First-principles data

Calculations on Cs2Zn3Sn2S8 (space group C2) with r2SCAN yield a cell volume per atom of 25.2 Å3/atom.
With r2SCAN, we obtain for MgSnO<sub>4</sub>H<sub>2</sub> (space group C2/m) a cell volume per atom of 10.0 Å3/atom.